Simulation summary

Q: What does scalar-relativistic ωB97M-V give for a pair of neutral Mg and Ar atoms in vacuum (lowest state identified, spin-unrestricted SCF) (remark: unlike r2SCAN's)?
A: The net number of unpaired electrons at 0.3 Å is 0.00, the net number of unpaired electrons at 0.4 Å is 2 and the net number of unpaired electrons at 0.6 Å is 0.00.

Task: estimate the scalar-relativistic PBE0 result for a pair of neutral Ti and Os atoms in vacuum (lowest state identified, spin-unrestricted SCF) (remark: unlike r2SCAN's).
Answer: net number of unpaired electrons at 0.3 Å 2 and net number of unpaired electrons at 0.35 Å 2

Q: What does scalar-relativistic MP2 give for a pair of neutral Ne and Na atoms in vacuum (lowest state identified, spin-unrestricted SCF) (remark: unlike r2SCAN's)?
A: The net number of unpaired electrons at 0.1 Å is 1 and the net number of unpaired electrons at 0.5 Å is 1.

Task: estimate the scalar-relativistic ωB97M-V result for a pair of neutral Cl and Tc atoms in vacuum (lowest state identified, spin-unrestricted SCF) (remark: unlike r2SCAN's).
Answer: net number of unpaired electrons at 1.3 Å 0.00, net number of unpaired electrons at 1.4 Å 2 and net number of unpaired electrons at 1.5 Å 2

Task: estimate the scalar-relativistic ωB97M-V result for a pair of neutral Ar and Re atoms in vacuum (lowest state identified, spin-unrestricted SCF) (remark: unlike r2SCAN's).
Answer: net number of unpaired electrons at 0.9 Å 1

Q: What does scalar-relativistic PBE0 give for an isolated pair of neutral Ca and Zn atoms (lowest electronic state found, spin-unrestricted) (remark: unlike r2SCAN's)?
A: The net number of unpaired electrons at 0.3 Å is 0.00 and the net number of unpaired electrons at 2.4 Å is 0.00.

Task: estimate the scalar-relativistic r2SCAN result for a pair of neutral Rh and Pb atoms in vacuum (lowest state identified, spin-unrestricted SCF) (remark: spin-contaminated, so the true ground state's may differ).
Answer: net number of unpaired electrons at 0.5 Å 1

Q: What does scalar-relativistic MP2 give for an isolated pair of neutral Ni and Ga atoms (lowest electronic state found, spin-unrestricted) (remark: unlike r2SCAN's)?
A: The net number of unpaired electrons at 0.25 Å is 3.

Task: estimate the scalar-relativistic Hartree-Fock result for a pair of neutral Mg and Sb atoms in vacuum (lowest state identified, spin-unrestricted SCF) (remark: unlike r2SCAN's).
Answer: net number of unpaired electrons at 0.25 Å 3, net number of unpaired electrons at 0.3 Å 1, net number of unpaired electrons at 2.2 Å 3 and net number of unpaired electrons at 2.4 Å 3

Q: What does scalar-relativistic r2SCAN give for a pair of neutral O and Au atoms in vacuum (lowest state identified, spin-unrestricted SCF)?
A: The net number of unpaired electrons at 1.8 Å is 1.

Q: What does scalar-relativistic ωB97M-V give for a pair of neutral Al and Pd atoms in vacuum (lowest state identified, spin-unrestricted SCF) (remark: unlike r2SCAN's)?
A: The net number of unpaired electrons at 0.35 Å is 1 and the net number of unpaired electrons at 0.7 Å is 1.

Q: What does scalar-relativistic ωB97M-V give for a pair of neutral Si and Mo atoms in vacuum (lowest state identified, spin-unrestricted SCF) (remark: unlike r2SCAN's)?
A: The net number of unpaired electrons at 0.2 Å is 0.00, the net number of unpaired electrons at 0.25 Å is 0.00, the net number of unpaired electrons at 0.3 Å is 0.00, the net number of unpaired electrons at 0.35 Å is 0.00, the net number of unpaired electrons at 1.1 Å is 0.00 and the net number of unpaired electrons at 1.3 Å is 2.

Task: estimate the scalar-relativistic r2SCAN result for an isolated pair of neutral Pd and Te atoms (lowest electronic state found, spin-unrestricted).
Answer: net number of unpaired electrons at 0.9 Å 0.00, net number of unpaired electrons at 1 Å 0.00, net number of unpaired electrons at 1.1 Å 0.00, net number of unpaired electrons at 1.2 Å 0.00, net number of unpaired electrons at 1.3 Å 2 and net number of unpaired electrons at 1.4 Å 2

Q: What does scalar-relativistic ωB97M-V give for a pair of neutral Ta and W atoms in vacuum (lowest state identified, spin-unrestricted SCF) (remark: unlike r2SCAN's)?
A: The net number of unpaired electrons at 0.45 Å is 3, the net number of unpaired electrons at 0.5 Å is 3 and the net number of unpaired electrons at 2 Å is 3.

Task: estimate the scalar-relativistic CCSD(T) result for an isolated pair of neutral Br and Nb atoms (lowest electronic state found, spin-unrestricted) (remark: unlike r2SCAN's).
Answer: net number of unpaired electrons at 1.3 Å 2, net number of unpaired electrons at 1.4 Å 2, net number of unpaired electrons at 1.5 Å 2 and net number of unpaired electrons at 1.6 Å 2

Task: estimate the scalar-relativistic r2SCAN result for a pair of neutral Al and S atoms in vacuum (lowest state identified, spin-unrestricted SCF).
Answer: net number of unpaired electrons at 1.6 Å 1 and net number of unpaired electrons at 1.8 Å 1